Simulation summary

[PBEsol] LuScSi2 in Amm2: calculated E_g = 0.00 eV
[PET-OMat-S (machine-learned potential)] BiTiF6 in R-3, +0.75% axial strain in the [0001] direction (remark: doubtful: it relaxed to a cell whose proportions differ from the given one's by over 8%): strain energy = 0.051 meV/atom, stress along the uniaxial loading direction (positive for tension) = 0.156 GPa
[HSE06+D3] C4H12Br4FeP in F-43m, P = 0.5 GPa: magnetization M = 0.23 μ_B/atom
[r2SCAN] Ni2CuIn4 in R-3m, in the Ni2AuIn4 lattice: B_0 = 67 GPa